| formula | symmetry | case | method | remark | result |
|---|---|---|---|---|---|
| NbCo8 | I4/mmm | on the lattice of MnCo8 | PBEsol+DMFT | - | calculated band-gap energy 0.00 eV |
| monoclinic C16H28N2O2Hg | C2, #5 | - | RS-DDH | doubtful: the k-mesh, or the interpolation on it, may be too coarse | calculated band-gap energy 6.36 eV |
| hexagonal Y3RuPb3Ge2 | P-62m, #189 | - | PET-MAD-S 1.6 (machine-learned potential) | - | formation energy per atom -0.54 eV/atom |
| BaAg2MnTe4 | I222 | - | PBEsol | - | ρ_calc 6.508 g/cm³; nearest-neighbor distance averaged over all atoms 2.707 Å; a-axis lattice constant 7.267 Å; lattice parameter b 7.830 Å; c lattice constant 8.236 Å; mean bond length between the Te site and its 3 nearest neighbours 2.760 Å |
| monoclinic Y2Si2Se7 | C2/m, #12 | - | MACE-MPA-0 (machine-learned potential) | - | formation energy per atom -0.90 eV/atom |
| orthorhombic CdHg4S2Se3 | Imm2, #44 | - | Stillinger-Weber (force field) | - | volume per atom 26.8 A^3/atom |
| NbIr2 | C2/m | on the lattice of CrIr2 | PBEsol | - | bulk elastic modulus 552 GPa |
| Ga2B4N3As3 | Amm2 | - | r2SCAN | - | hole eff. mass (directional harmonic avg.) 0.465 m_e |
| MnAu8Cu2 | C2/m | +1.5% biaxial strain in the (100) plane, other dimensions held | HSE06 | - | calculated band-gap energy 0.00 eV |
| triclinic SrMg2Ti2O7 | P1, #1 | - | r2SCAN | doubtful | conduction-band effective mass 1.91 m_e |
| tetragonal SrCrO2 | P4/mmm, #123 | on the lattice of SrCuO2 | HSE06 | doubtful | calculated band-gap energy 0.36 eV |
| rhombohedral TiSHCl | R3m, #160 | - | TASK | - | conduction-band effective mass 2.17 m_e |